Simulation summary

formula & symmetry & case & theory & remark & result \\
\hline
Ca2PtNi3 & R-3m & - & r2SCAN & - & density of electronic states g(E) within roughly 0.4 eV on either side of the Fermi level 0.729 states/eV per atom \\
Pt5Ag3 & Cm & neutral Pt vacancy defect (site 3 of 3), simulation box of 32 atoms & HSE06 & - & density of electronic states g(E) within roughly 0.4 eV on either side of the Fermi level 0.523 states/eV per atom \\
ZrNiCuAl & P-6m2 & Hf substituting for Zr (8-fold site), 1 in 8 & WC & doubtful: it includes the strain energy of another functional's geometry & ΔE_sub -0.01 eV \\
Ga2Al3BAs6 & Cm & Cd replacing Al (site 3 of 3), 1-in-18 replacement & optPBE-vdW & - & calculated largest Eg near the Fermi energy 0.486 eV; calculated energy separation between the highest filled and lowest empty states 0.000 eV \\
Sr5Ge2Si & I4/mcm & - & r2SCAN & - & density of electronic states g(E) within roughly 0.4 eV on either side of the Fermi level 0.422 states/eV per atom \\
anticotunnite cesium sulfide & - & neutral Cs vacancy defect (4-fold site), simulation box of 48 atoms & HSE06 & - & calculated largest Eg near the Fermi energy 3.105 eV; calculated energy separation between the highest filled and lowest empty states 0.000 eV \\
Mg2Au4CuSn & R-3m & neutral Mg vacancy defect, simulation box of 32 atoms & AM05 & - & density of electronic states g(E) within roughly 0.4 eV on either side of the Fermi level 0.295 states/eV per atom \\
Sn4BiTe5 & R-3m & - & vdW-DF-cx & - & density of electronic states g(E) within roughly 0.4 eV on either side of the Fermi level 0.445 states/eV per atom \\
NbCrMo & Imma & - & r2SCAN & - & calculated bandgap 0.00 eV \\
Fr2RbGaF6 & Fm-3m & Al replacing Ga, 1-in-4 replacement & HSE06 & - & a-axis lattice constant 9.294 Å; mean distance between the dopant and its 6 nearest neighbours 1.833 Å; change in average atomic volume -0.943 % \\
CaMgIn & P4/nmm & - & BEEF-vdW & - & heat of formation -0.31 eV/atom \\
Mo3VSe7Te & Cm & As replacing Se (site 3 of 5), 1-in-28 replacement & r2SCAN+D3(BJ) & - & a-axis lattice constant 11.61 Å; cell length b 6.690 Å; unit-cell parameter c 6.666 Å; mean distance between the dopant and its 3 nearest neighbours 2.539 Å; change in average atomic volume -0.459 % \\
ordered InTe0.5Se0.5 & P-3m1 & - & r2SCAN+D3(BJ) & - & directional harmonic mean hole mass ⟨1/mh*⟩⁻¹ 0.178 m_0 \\
NiSb2O6 & P42/mnm & (100) surface, 4.7 Å film & HSE06 & - & avg. NN distance rNN 1.923 Å; slab thickness between the outermost nuclei 4.402 Å; smallest interatomic separation 1.863 Å \\
LuCo2Ge2(100) surface & I4/mmm & 5.8 Å slab & PET-OMat-S (machine-learned potential) & - & surface energy σ 1.74 J/m² \\
ScIrGa2 & Cmcm & - & rMS-RPBEl & doubtful: it includes the strain energy of another functional's geometry & heat of formation -0.76 eV/atom \\